Within DFT (PBEsol), L21 MnNi2Si is found to have a formation energy per atom of -0.4 eV per atom.
ordered Ga0.75Al0.25N (space group P-43m) (+2% biaxial strain in the (110) plane) was studied in DFT-LDA, where its density equals 5.409 g cm⁻³, its mean NN distance equals 1.916 Å, its shortest bond length from Ga to its first coordination sphere equals 1.942 Å, its longest Ga–neighbour distance in the first coordination sphere equals 1.961 Å and its ε_zz (z normal to the (110) plane) equals -1.034 %.
Within DFT-LDA, ordered Hf0.25Zr0.5Ti0.25O2 (space group C222) is found to have an average volume per atom of 13 Å3/atom.
Within PET-OMat-S (machine-learned potential), ordered Hg0.5Zn0.5S0.5Se0.5 (space group R3m) (+1.5% biaxial strain in the (0001) plane) is found to have a strain energy of 3.429 meV per atom and a ⟨σ_∥⟩ (tension positive) of 1.392 GPa.
ZnSnCd2O4 (space group Pm) was studied in TPSS (remark: doubtful: it includes the strain energy of another functional's geometry), where its formation energy per atom equals -1.1 eV per atom.
Ti2NbCo4Al5 (space group Pm) (-2.25% biaxial strain in the (100) plane) was studied in DFT (PBEsol), where its longest Nb–neighbour distance in the first coordination sphere equals 2.752 Å and its ε_zz (z normal to the (100) plane) equals 2.182 %.
Rh2V2Sr (space group Fddd) was studied in DFT (PBE), where its lattice parameter along the a axis equals 5.829 Å, its cell length b equals 10.79 Å and its c lattice constant equals 12.98 Å.
Ga3O4 (space group Fd-3m) (+1.6% uniaxial strain along [001]) was studied in r2SCAN meta-GGA, where its calculated energy gap equals 0.0 eV.